formula, case, theory, remark, result
Br-terminated Si(100)-(2×1) (one Br per dimer atom), "etch step (*Si)2(*SiBr)SiBr + H2O(g) → (*Si)2SiBr(OH) + *SiHBr (H2O breaking the Si-Si dimer bond), 1.18 nm² cell", r2SCAN+rVV10, not checked against measurements, adsorption energy before reaction (negative if bound) -0.19 eV; reaction energy (from the separated reactants to the product) 0.13 eV
amorphous GaZnO_x (Ga/Zn = 1/5), "O atom (bonded to 4 Zn; 3.80 Å from the defect) at interstitial H (charge +1; as a hydroxyl; nearest metals Zn at 2.4 Å, Zn at 2.5 Å, Zn at 2.5 Å, Zn at 2.6 Å and Zn at 2.6 Å)", r²SCAN, "not checked against measurements; a learned potential made the glass; without the cell's charged background, about 0.2 eV higher per unit of positive charge; with the core hole its sign may differ", initial-state O 1s binding-energy shift (relative to its element's mean in the defect-free film) 0.38 eV; initial-state O 1s binding-energy shift (relative to the same atom without the defect) 0.04 eV
protolytic equilibrium [CeF3(H2O)3] ⇌ [CeF3(OH)(H2O)2]⁻ + H⁺ in aqueous medium, -, ωB97M-V/SMD//B3LYP-D4 with 12 explicit outer waters, this method missed its lab check; the method's mean absolute error on like measurements is 1.6 log units, pKa at 25 °C 12.7; standard Gibbs energy of reaction at 25 °C 72.6 kJ/mol
Mo(CO)6 on beta-Si3N4 (0001) having 6.0 OH/nm² plus 6.0 NH/nm², "coverage 0.67 per nm², intact", RPA+rSE@PBEsol//r2SCAN+rVV10, "not checked against measurements; the surface is metastable, as it has a lower form", adsorption energy (negative if bound) -0.61 eV
amorphous InGaZnO4 generated with a cooling rate of 270 K/ps, "O atom (bonded to 2 Ga and 1 Zn; to 1 In, 1 Ga and 1 Zn without the defect; 2.57 Å from the defect) at an O vacancy holding one H (charge -1; as H on metal; the missing O was bonded to 2 In, 1 Ga and 1 Zn; nearest metals Zn at 1.8 Å, In at 1.8 Å, Ga at 1.9 Å, In at 2.7 Å and Ga at 3.3 Å)", r²SCAN, "not checked against measurements; a learned potential made the glass; it may ionize in a larger cell; metals trap two of the electrons, and in HSE06 such forms are almost never as stable as charge +1; includes a lasting rearrangement of the glass; without the cell's charged background, about 0.2 eV higher per unit of positive charge; with the core hole its sign may differ", initial-state O 1s binding-energy shift (relative to its element's mean in the defect-free film) -0.03 eV; initial-state O 1s binding-energy shift (relative to the same atom without the defect) 0.53 eV
the reaction NH2* → NH* + H* on Mo(110) precovered with 7.1 NH per nm², 1.12 nm² cell, RPBE//rev-vdW-DF2, "not checked against measurements; the layer rearranges into a higher form than its reference, and a lower one may exist; the layer has a lower arrangement that the search missed; the search may have missed a lower arrangement of the layer", reaction energy (each species adsorbed separately) -0.47 eV
"fluorinated wurtzite ZnO(10-10), with 11.9 F per nm²", "reaction Zn* + PEt3(g) → Zn(PEt3)* at a top Zn atom (originally bonded to 4 F and 1 O), 1.34 nm² cell", ωB97M-V//r2SCAN+rVV10, "not checked against measurements; a state may be metastable; the surface is metastable, as it has a lower form", reaction energy of the ligand's uptake -1.68 eV
gaseous MoO2F, name: fluorodioxomolybdenum, binary-encounter-Bethe (BEB) theory on Hartree-Fock orbitals with an ωB97M-V threshold, not checked against measurements; Hartree-Fock's electronic state may differ from DFT's, "electron-impact ionization rate coefficient (Maxwellian electrons, kT = 2 eV) 7e-17 m³/s; electron-impact ionization rate coefficient (Maxwellian electrons, kT = 3 eV) 6.8e-16 m³/s; electron-impact ionization rate coefficient (Maxwellian electrons, kT = 5 eV) 5.5e-15 m³/s; electron-impact ionization rate coefficient (Maxwellian electrons, kT = 10 eV) 3.6e-14 m³/s"